1. wurtzite aluminum nitride, Ga<sub>Al</sub>–Ca<sub>Al</sub> center, charge 0, spin 1/2, about C1 symmetry, nucleus: N with 4 Al at 1.86 to 1.91 Å, 2.79 Å from the atom with the most spin: r2SCAN on HSE06 geometries ¹⁴N nuclear quadrupole coupling constant 0.10 MHz, atomic spin population (Voronoi partitioning) 0.059 electrons
2. cubic boron nitride, H<sub>i</sub>–V<sub>N</sub> center, charge +1, spin 1/2, about C3v symmetry, nucleus: N with 4 B at 1.49 to 1.58 Å, 2.98 Å from the atom with the most spin, mean of 3 alike: r2SCAN on HSE06 geometries ¹⁴N nuclear quadrupole coupling constant -0.34 MHz, atomic spin population (Voronoi partitioning) 0.020 electrons
3. wurtzite gallium nitride, H<sub>i</sub>–Sn<sub>Ga</sub> center, charge +1, spin 1/2, about Cs symmetry, nucleus: N with 3 Ga at 1.95 to 1.96 Å and 1 Sn at 2.07 Å, 2.07 Å from the atom with the most spin, mean of 2 alike: r2SCAN on HSE06 geometries (remark: this charge is never the stable one) ¹⁴N nuclear quadrupole coupling constant 0.57 MHz, atomic spin population (Voronoi partitioning) 0.099 electrons
4. sinoite (disilicon dinitride oxide), P<sub>Si</sub>–P<sub>Si</sub> center, charge +1, spin 1/2, about C1 symmetry, nucleus: N with 1 P at 1.67 Å and 2 Si at 1.75 to 1.76 Å, 1.67 Å from the atom with the most spin: r2SCAN on HSE06 geometries (remark: this charge is never the stable one) ¹⁴N nuclear quadrupole coupling constant -2.75 MHz, atomic spin population (Voronoi partitioning) 0.080 electrons